Task: estimate the the bands' velocities (r2SCAN, with PBEsol's spin-orbit correction) result for Ta₂Si (No. 140).
Answer: Drude plasma frequency from r2SCAN, SOC-corrected where applicable 2.92 eV

Q: What does QSGW with the vertex give for SrAuO₂ (No. 12)?
A: The vertex-corrected QSGW band gap is 3.83 eV and the vertex-corrected QSGW direct band gap is 3.97 eV.

Task: estimate the r²SCAN result for CaMg₂F₆ (No. 12).
Answer: high-frequency dielectric constant 1.93, lowest zone-center optical phonon frequency 114 1/cm and frequency of the highest optical mode at the Γ point (LO–TO splitting included) 623 1/cm

Task: estimate the r2SCAN+rVV10 result for SrGa₂S₄ (No. 66).
Answer: K0 42 GPa

Q: What does r²SCAN give for BaLaMgRuO6 (Pc)?
A: The theoretical bandgap is 1.42 eV.

Task: estimate the r2SCAN+rVV10 result for ordered BeGe₀.₅Si₀.₅P₂ (No. 82).
Answer: shear elastic modulus 74 GPa and modulus of elasticity 176 GPa

Task: estimate the r²SCAN result for LiOsGe₄ (No. 140).
Answer: K0 104 GPa

Task: estimate the linear response in r2SCAN result for CaTaN₂ (No. 166).
Answer: r2SCAN electron-phonon coupling strength 1.22

Task: estimate the r2SCAN+rVV10 result for the (100) surface of NaPH₂ (No. 15).
Answer: γ_surf 0.21 J/m2

Task: estimate the r²SCAN result for the (001) surface of AgAl₃As₂Te₂ (No. 115).
Answer: ionization energy 4.63 eV

Q: What does HSE06+D3 give for Zr₃O₃N₂ (No. 63)?
A: The theoretical bandgap is 4.53 eV.

Q: What does a photodiode's simulation (drift-diffusion, with HSE06's gap and AMSET on r2SCAN's bands) give for ScSbS₃ (No. 62) (wavelength: 405, thickness: 400, diameter: 20, bias: 0.8, gap: HSE06, bands: semilocal)?
A: The PD bandwidth is 12.18 GHz, the quantum efficiency at a wavelength of 405 nm is 99 %, the bandwidth-efficiency product is 12.05 GHz and the J_sat is 4609.4 A/cm².

Q: What does r²SCAN give for the (013) surface of Sc₃As₂ (No. 62)?
A: The workfunction is 3.50 eV.

Task: estimate the rev-vdW-DF2 result for CaGa2P2 (P63/mmc).
Answer: E_form -0.72 eV atom⁻¹

Task: estimate the r2SCAN+rVV10 result for skippenite (Bi2TeSe2) (R-3m).
Answer: K0 33 GPa

Task: estimate the r²SCAN result for thortveitite-type In₂Si₂O₇.
Answer: phononic thermal conductivity κph parallel to the crystallographic a axis at 300 K from the BTE at the r2SCAN level 9.09 W/mK, κL along b at 300 K (r2SCAN, phonon BTE) 8.17 W/mK, lattice contribution to the c-axis thermal conductivity at 300 K from Boltzmann transport theory at the r2SCAN level 10.61 W/mK, Λ50 at 300 K (phonon BTE, r2SCAN) 57.7 nm, average lattice thermal conductivity κL at 300 K without isotope scattering (Boltzmann transport equation, r2SCAN) 9.38 W/mK and Γ_4ph/Γ_total of heat-carrying phonons at 300 K (r2SCAN, BTE) 11.1 %